PBE+D4 run on In2CTe in #160, (0001) biaxial strain, ε = +2% finished: lowest optical-branch frequency at the BZ center (negative for an imaginary mode) = 52.39 cm-1
DFT (PBEsol) run on zirconium disulfide (ZrS2), sheet, uniaxially strained in-plane by +1.2%, normal to a shortest lattice vector finished: lowest optical-branch frequency at the BZ center (negative for an imaginary mode) = 154.4 cm-1